Li5Pd2Ga in P-4m2, wavelength: 633, thickness: 10 by PBEsol → CIELAB yellow-blue coordinate b* 10, chroma 10, flat-surface absorptance averaged over the solar spectrum 26 %, T_vis (daylight, 10 nm thick film) 43 %, width of the hyperbolic energy window 0.00 eV, polarization-dependent reflectance difference (633 nm) 1 points
Na3C in P-3, wavelength: 633, thickness: 10 by r2SCAN+rVV10 → CIELAB yellow-blue coordinate b* 1, chroma 1, flat-surface absorptance averaged over the solar spectrum 7 %, T_vis (daylight, 10 nm thick film) 81 %, width of the hyperbolic energy window 0.13 eV, polarization-dependent reflectance difference (633 nm) 4 points
tetragonal LuIr2B2 in I4/mmm, No. 139, wavelength: 633, thickness: 10 by PBEsol → CIELAB yellow-blue coordinate b* -3, chroma 3, flat-surface absorptance averaged over the solar spectrum 45 %, T_vis (daylight, 10 nm thick film) 34 %, width of the hyperbolic energy window 0.00 eV, polarization-dependent reflectance difference (633 nm) 10 points
hexagonal KMo3S3 in P63/m, No. 176, wavelength: 633, thickness: 10 by r2SCAN+rVV10 → CIELAB yellow-blue coordinate b* -9, chroma 9, flat-surface absorptance averaged over the solar spectrum 64 %, T_vis (daylight, 10 nm thick film) 45 %, width of the hyperbolic energy window 0.49 eV, polarization-dependent reflectance difference (633 nm) 8 points
tetragonal Lu2NiPd in P4/mmm, No. 123, wavelength: 633, thickness: 10 by r²SCAN → CIELAB yellow-blue coordinate b* 12, chroma 14, flat-surface absorptance averaged over the solar spectrum 37 %, T_vis (daylight, 10 nm thick film) 48 %, width of the hyperbolic energy window 0.00 eV, polarization-dependent reflectance difference (633 nm) 1 points
CaMg4B in P-3m1, wavelength: 633, thickness: 10 by PBEsol → CIELAB yellow-blue coordinate b* 2, chroma 2, flat-surface absorptance averaged over the solar spectrum 12 %, T_vis (daylight, 10 nm thick film) 36 %, width of the hyperbolic energy window 0.00 eV, polarization-dependent reflectance difference (633 nm) 2 points
Ca3Pd2PtP3 in P-62m, wavelength: 865, thickness: 10 by r²SCAN → CIELAB yellow-blue coordinate b* 7, chroma 7, flat-surface absorptance averaged over the solar spectrum 47 %, T_vis (daylight, 10 nm thick film) 56 %, width of the hyperbolic energy window 0.36 eV, polarization-dependent reflectance difference (865 nm) 57 points
cubic LiTiNi2 in Fm-3m, No. 225, wavelength: 350, thickness: 10 by PBEsol → CIELAB yellow-blue coordinate b* -3, chroma 4, flat-surface absorptance averaged over the solar spectrum 40 %, T_vis (daylight, 10 nm thick film) 19 %, width of the hyperbolic energy window 0.00 eV, polarization-dependent reflectance difference (350 nm) 0 points